First-principles data

Crystal  Space group  Functional  Result
IrCaB  No. 64  DFT-r2SCAN  mean Bader charge (Ca) 1.43 e; mean Bader charge (Ir) -1.36 e; mean Bader charge (B) -0.07 e
Pd2BaP3  No. 14  DFT-r2SCAN  mean Bader charge (Ba) 1.44 e; mean Bader charge (Pd) -0.22 e; mean Bader charge (P) -0.34 e
Mg2Rh5InB2  P4/mbm  DFT-r2SCAN  mean Bader charge (Mg) 1.63 e; mean Bader charge (Rh) -0.76 e; mean Bader charge (In) 0.49 e; mean Bader charge (B) 0.01 e
Fe3V4Y2C3  No. 15  DFT-r2SCAN  mean Bader charge (Y) 1.64 e; mean Bader charge (V) 1.12 e; mean Bader charge (Fe) -0.78 e; mean Bader charge (C) -1.81 e
Pt3Bi3O11  No. 201  DFT-r2SCAN  mean Bader charge (Bi) 2.03 e; mean Bader charge (Pt) 1.68 e; mean Bader charge (O) -1.01 e
PdNi4  No. 71  DFT-r2SCAN  mean Bader charge (Ni) 0.08 e; mean Bader charge (Pd) -0.32 e
TiLa2BaN4  No. 63  DFT-r2SCAN  mean Bader charge (Ba) 1.40 e; mean Bader charge (La) 1.84 e; mean Bader charge (Ti) 1.88 e; mean Bader charge (N) -1.74 e
Cd2CaCs3Br9  No. 164  r2SCAN+rVV10  mean Bader charge (Cs) 0.87 e; mean Bader charge (Ca) 1.54 e; mean Bader charge (Cd) 1.12 e; mean Bader charge (Br) -0.71 e
Li12Na3FrGe4O16  No. 87  DFT-r2SCAN  mean Bader charge (Fr) 0.85 e; mean Bader charge (Na) 0.88 e; mean Bader charge (Li) 0.89 e; mean Bader charge (Ge) 2.36 e; mean Bader charge (O) -1.48 e
Ba3Pd4Al2  C2/m  DFT-r2SCAN  mean Bader charge (Ba) 1.17 e; mean Bader charge (Pd) -1.44 e; mean Bader charge (Al) 1.12 e
Eu2Mo3O10(SeO3)2·H2O  No. 11  DFT-r2SCAN  mean Bader charge (Eu) 2.23 e; mean Bader charge (Mo) 2.83 e; mean Bader charge (H) 0.63 e; mean Bader charge (Se) 2.14 e; mean Bader charge (O) -1.09 e
Bi2MnEu  No. 139  r2SCAN+rVV10  mean Bader charge (Eu) 1.30 e; mean Bader charge (Mn) 0.53 e; mean Bader charge (Bi) -0.91 e